Calculated properties

We ran r²SCAN with semicore states on an O atom (bonded to 2 Ga and 1 Zn at 1.81 to 2.04 Å) in amorphous Ga-Zn oxide (Ga:Zn = 2:1) (defect-free, quenched sample 2) (remark: such values missed their lab check; a learned potential made the glass) and found that its quadrupole coupling C_Q of ¹⁷O is 4.04 MHz. We ran rev-vdW-DF2 on substitutional Cu at a site 4.6 Å below the Nb(110) surface and found that its height of Cu above the clean surface's top atoms is -4.59 Å, its displacement of Cu from the lattice site is 0.01 Å, its distance from Cu to the nearest Nb is 2.82 Å, its Bader charge of Cu is -0.75 e and its largest displacement of a host atom is 0.08 Å. We ran rev-vdW-DF2 on the reaction MoO2Cl2* → MoO2Cl* + Cl* on Mo(110) precovered with 6.2 O per nm² (1.12 nm² cell) (remark: this method missed its lab check on clean surfaces' barriers; the layer rearranges into a higher form than its reference, and a lower one may exist; no saddle, and the path may rise further) and found that its energy of the proposed path's top relative to the gas-phase reactant is -3.86 eV. When gaseous CH2=NH⁺ (doublet, cation of: methanimine) is calculated with ωB97X-D3(BJ), the shortest C-H bond length is 1.100 Å, the longest C-H bond length is 1.105 Å, the C-N distance is 1.227 Å and the N-H bond length is 1.021 Å. When gaseous Al(CH3)2(OOH) is calculated with ωB97X-D3(BJ), the dipole moment is 1.83 D. We ran harmonic transition-state theory on r²SCAN+rVV10//rev-vdW-DF2 on the elementary step CHC* + * → C2* + H* on Al3Ta(110) with Al termination (remark: the same calculation in rev-vdW-DF2 missed its lab check on barriers) and found that its log10 of the forward rate constant in s⁻¹ (200 °C) is 3.4, its log10 of the forward rate constant in s⁻¹ (300 °C) is 5.2, its log10 of the forward rate constant in s⁻¹ (400 °C) is 6.4 and its log10 of the backward rate constant in s⁻¹ (300 °C, per site at unit coverages) is 11.7. When the reaction HfF3(NH2)(g) + e⁻ → HfF2(NH2)⁺(g) + F(g) + 2e⁻ is calculated with r²SCAN-D4//ωB97X-D3(BJ) (remark: not checked against measurements), the thermochemical threshold energy at 0 K is 14.07 eV. We ran r²SCAN+rVV10//rev-vdW-DF2 on the bond-breaking step that turns adsorbed CHCCCHCHC into adsorbed CCHCHCCC plus hydrogen adatom on Al/Ir-terminated IrAl(110) (remark: not checked against measurements) and found that its reaction energy (each species adsorbed separately) is -0.14 eV. We ran RPBE//rev-vdW-DF2 on the reaction 6 Ir(s) + Si2H6(g) → 2 Ir3Si(s) + 3 H2(g) (remark: not checked against measurements) and found that its electronic reaction energy is -3.05 eV, its reaction free energy with each gas at 1 bar (200 °C) is -4.04 eV, its reaction free energy with each gas at 1 bar (300 °C) is -4.22 eV and its reaction free energy with each gas at 1 bar (400 °C) is -4.41 eV. When gaseous TaHF4 (name: tetrafluorohydridotantalum) is calculated with binary-encounter-Bethe (BEB) theory on Hartree-Fock orbitals with an ωB97M-V threshold (remark: not checked against measurements; Hartree-Fock's electronic state may differ from DFT's), the peak total electron-impact ionization cross section is 7.31 Å² and the electron energy at the peak of the ionization cross section is 118 eV. We ran HSE06 ΔSCF on r²SCAN+rVV10 geometries on a C atom (bonded to H and 2 C; the 3rd highest in binding energy of 3 such; one of 2 alike) of gaseous toluene (isolated, in vacuum) and found that its core-level C 1s binding energy (from the vacuum level, calibrated to one measured line) is 290.08 eV and its core-level C 1s binding-energy shift (relative to C bonded to 4 H in gaseous CH4) is -0.76 eV. We ran r²SCAN-D4//ωB97X-D3(BJ) on gaseous AlBr3(C2H4) (name: tribromo(ethylene)aluminium) (remark: not checked against measurements) and found that its vertical ionization energy is 9.62 eV, its adiabatic ionization energy is 9.44 eV, its vertical electron affinity is 0.34 eV, its adiabatic electron affinity is 2.15 eV and its anion vertical detachment energy is 3.27 eV. When a lattice O atom given an initial recoil energy in HfO2 (monoclinic baddeleyite structure, axes a < b < c, β = 99°, bonded to 4 Hf, 192-atom cell at 0 K, kicked about 3° off the line of one of its bonds, towards that neighbour, 3° from pointing at a bonded neighbour, 53° from the c axis, on a line that passes 0.1 Å from the Hf atom 2.1 Å ahead, one trajectory after a recoil of 35.7 eV) is calculated with r²SCAN molecular dynamics (remark: the pseudopotentials are a few % off in the closest collision), the time of the highest potential energy is 6.3 fs, the distance of the struck atom from its site (at the highest potential energy) is 0.98 Å, the closest Hf-Hf approach in the cell is 2.66 Å, the closest Hf-O approach in the cell is 1.18 Å and the closest O-O approach in the cell is 1.56 Å. We ran RPBE//r²SCAN+rVV10 on the etch step CCl4(g) → CCl (on 3 Si) + 3 Cl (each on 1 Si), with the surface's Si-Si parted (CCl4 breaking its C-Cl bond) on bare Si(100), with buckled dimers (p(2×2)) (1.18 nm² cell) (remark: not checked against measurements) and found that its reaction energy (from the separated reactants to the product) is -4.83 eV. We ran RPBE//rev-vdW-DF2 on HBr* + O* → OH* + Br* on tetragonal MoSi2 (112), Si-terminated surface (remark: the surface itself rearranges) and found that its activation barrier from the separately adsorbed reactants is 0.02 eV. When V_O in a-In-Ga-Zn-O (In:Ga:Zn = 1:4:1) (simulation cell of 174 atoms, sample ID 2, Fermi level at the conduction band bottom, energies vs. ½O2) is calculated with DFT (r2SCAN) (remark: a learned potential made the glass; not checked against measurements), the lowest formation energy plus long-range migration barrier (charge +2) is 3.89 eV.